| formula | case | theory | remark | result |
|---|---|---|---|---|
| polar Pca2₁ ZrO2 with cation-site fractions of 6.25% In and 6.25% Ta | stress-free, single Zr28In2Ta2O64 special quasirandom structure, collective polarization reversal through the nonpolar tetragonal intermediate | HSE06 on r2SCAN+rVV10 geometries | not checked against measurements | switching barrier 41.2 meV per formula unit |
| ferroelectric orthorhombic phase of ZrO2 with 12.5% Ce on cation sites, the dopants filling neighbouring cation layers perpendicular to [100] one after another | uniform P → −P switching, O through the cation planes via Pbcm, unstressed Zr28Ce4O64 cell | r2SCAN | not checked against measurements | switching barrier 136.6 meV per formula unit; energy of the reversed state relative to the start, with the dopants left in place 0.0 meV per formula unit; spontaneous polarization (half the charge switched along c) 69.8 μC/cm² |
| Al–Ti co-doped polar o-phase ZrO2 (Pca2_1) with Al on 12.5% and Ti on 6.25% of cation sites, compensated by vacancies on 3.12% of O sites | mechanically free, single SQS configuration Zr26Al4Ti2O62, uniform polarization flip, spacer layers turn polar and polar layers turn into spacers | HSE06 on r2SCAN+rVV10 geometries | not checked against measurements | switching barrier 23.8 meV per formula unit |
| polar Pca2₁ phase of HfO2 with 3.12 cat.% Cd and compensating vacancies on 1.56% of O sites | mechanically free, single SQS configuration Hf31CdO63, uniform polarization flip, spacer layers turn polar and polar layers turn into spacers | HSE06 on r2SCAN+rVV10 geometries | not checked against measurements; may be too low, as this method's own top may lie elsewhere; another path to the same state is lower | switching barrier 57.2 meV per formula unit |
| wurtzite Al0.75Sc0.25N alloyed with La at 8.33% of the cation sites | zero stress, single Al32Sc12La4N48 SQS, homogeneous polarization switching via the nonpolar h-BN-like phase | r2SCAN | not checked against measurements | switching barrier 190.0 meV per formula unit; energy of the reversed state relative to the start, with the dopants left in place 22.0 meV per formula unit; spontaneous polarization (half the charge switched along c) 111.0 μC/cm² |
| polar Pca2₁ phase of ZrO2 with 3.12 cat.% Ba and compensating vacancies on 1.56% of O sites | (111) film, 0% biaxial strain, Zr31BaO63 SQS cell, homogeneous polarization switching with polar and spacer layers interchanged | PBEsol | not checked against measurements | switching barrier 51.0 meV per formula unit; energy of the reversed state relative to the start, with the dopants left in place 27.8 meV per formula unit; spontaneous polarization (half the charge switched along c) 49.4 μC/cm² |
| polar orthorhombic (Pca21) HfO2 with Y on 12.5% of the cation sites, Si on 6.25% of the cation sites and compensating vacancies on 3.12% of the O sites | stress-free, one quasi-random Hf26Y4Si2O62 cell, uniform polarization reversal with oxygen crossing the cation planes, through Pbcm | HSE06 on r2SCAN+rVV10 geometries | not checked against measurements; the polar phase is strongly distorted | switching barrier 213.9 meV per formula unit |
| wurtzite Al0.75Sc0.25N with La on 16.7% of the cation sites | (0001) film at +2% biaxial strain, one quasi-random Al28Sc12La8N48 cell, lowest unconstrained path found for polarization reversal in 48 formula units | PBEsol | not checked against measurements | switching barrier 23.0 meV per formula unit |